Simulation summary

At the DFT-PBEsol level, a neutral Vac_O center (next to 1 Sb and 1 Ta) in K3TaSb2O9 (P-3m1) (30 atoms per supercell, pure elements as reference) (remark: doubtful: it includes the strain energy of another functional's geometry) shows an E_f of 3.50 eV.
At the DFT-PBEsol level, a neutral Vac_Se center in pyrite palladium diselenide (in the palladium-rich limit, using a cell of 24 atoms) shows an E_f of 0.72 eV.
According to PBEsol+D3, a neutral As_Ga center in In2GaAs3 (Cm) (referenced to the elemental phases, 30 atoms per supercell, biaxial ε∥ = -1% in (001)) (remark: doubtful: it includes the strain energy of another functional's geometry) has an E_f of 1.54 eV.
According to revPBE+D3(BJ), a neutral Vac_O center (site 3 of 6) in magnesium metagermanate (P1) (30 atoms per supercell, pure elements as reference) (remark: doubtful: it includes the strain energy of another functional's geometry) has an E_f of 3.40 eV.
According to DFT-PBE, a neutral Vac_K center in potassium tantalate (P4/mmm) (referenced to the elemental phases, 30 atoms per supercell, biaxial ε∥ = -1% in (001)) has an E_f of 4.11 eV.
According to DFT-PBE, a neutral Sb_Se center (site 5 of 7) in GeBi3SbSe7 (P3m1) (36 atoms per supercell, pure elements as reference) (remark: doubtful: it includes the strain energy of another functional's geometry) has an E_f of 1.64 eV.
According to DFT (LDA), a neutral Va_Ti center in TiVO4 (Pc) (36 atoms per supercell, pure elements as reference) (remark: doubtful: it includes the strain energy of another functional's geometry) has an E_f of 7.09 eV.
At the DFT (LDA) level, a neutral Sn vacancy in α-Sn (Fd-3m) (32-atom cell, from the pure elements) (remark: doubtful: it includes the strain energy of another functional's geometry) shows an E_f of 2.34 eV. Experimentally, Sn (I41/amd) has a vacancy formation energy of 0.512 eV.
According to DFT-PBE, a neutral Zr_Hf center (site 2 of 2) in Hf3ZrO8 (P-42m) (24 atoms per supercell, pure elements as reference) (remark: doubtful: it includes the strain energy of another functional's geometry) has an E_f of 0.31 eV.
According to MACE-MPA-0 (machine-learned potential), a neutral Te vacancy (next to 1 Te and 2 Zr) in a sheet of ZrTe5 (36-atom cell, Zr-rich) has an E_f of 0.18 eV.
At the optB88-vdW level, a neutral N_i center in Ta2NbC3 (P-3m1) (24 atoms per supercell, pure elements as reference) (remark: doubtful: it includes the strain energy of another functional's geometry) shows an E_f of 3.91 eV.
At the DFT-PBEsol level, a neutral C_B center in BC2N (Pmm2) (32 atoms per supercell, pure elements as reference) shows an E_f of 4.17 eV.
At the DFT-r2SCAN level, a neutral W-on-Mo antisite in WMoSi4 (Cmme) (36-atom cell, from the pure elements) (remark: doubtful: it includes the strain energy of another functional's geometry) shows an E_f of 0.48 eV.
At the PW91 level, a neutral Vac_C center (site 4 of 5) in SnSi4C5 (R3m) (40 atoms per supercell, pure elements as reference) (remark: doubtful: it includes the strain energy of another functional's geometry) shows an E_f of 2.97 eV.
According to DFT-PBE, a neutral Vac_O center (site 6 of 6) in TaNbO5 (P2/m) (28 atoms per supercell, pure elements as reference) (remark: doubtful: it includes the strain energy of another functional's geometry) has an E_f of 5.47 eV.
At the optB86b-vdW level, a neutral H_i center in inverse spinel magnesium gallate (Imma) (28 atoms per supercell, pure elements as reference) (remark: doubtful: it includes the strain energy of another functional's geometry) shows an E_f of 2.42 eV.